Computed values

RbF2 (I4/mmm), +1% uniaxial strain along [100] by DFT (PBEsol) => lowest optical phonon frequency at Γ (imaginary shown as negative) 87.94 cm^-1
CaSrF2 (R-3m) by vdW-DF3-opt1 => volume per atom 22 Å³ per atom
BaSiCl5F (I4mm) by r2SCAN meta-GGA (remark: doubtful) => CBM effective mass 0.90 m0
BaPdAlSi2 (I-4m2) by HSE06 hybrid DFT => calculated band-gap energy 0.0 eV